Computed values

[r2SCAN+U] Pu2KBr8 (P-1): site moments (Pu) = 4.42 μB
[r²SCAN] ZrInCoS3 (Cmcm): electrons per atom (filled shells, S 3p) = 4.7, band centre from the valence band top (filled shells, S 3p) = -3.89 eV